Computed values

[PBEsol on r²SCAN+rVV10 geometries] vacuum-separated ZrO2 (100) slab containing 6 cation planes and constructed from the non-centrosymmetric orthorhombic structure (space group Pca2_1), polar axis c, 1×2 cell, bare, doped with 1 Ti for Zr per 51 Å² cell, dopants in the outermost cation layer (remark: the same calculation in r2SCAN+rVV10 missed its lab check; includes the doped film's leaving its phase with the dopants in the middle): Ti segregation energy relative to the film centre (negative if favourable) = -0.330 eV per Ti